crystal & case & theory & remark & E$_{FS}$ − E(DB⁰) − E(H$_2$O, gas) [eV] \\
\hline
dangling bond on a silicon atom with two Si and one O nearest neighbors, in the vicinity of the SiO$_2$/Si(001) interface & 1.2 Å into the Si from interface 1, total charge 0, reaction: Si• + H2O → Si-OH + H & LC-ωPBE & one path at one site in one model; the released atom ends up bonded, not free; an end point may not be fully relaxed; not checked against measurements & -0.83 \\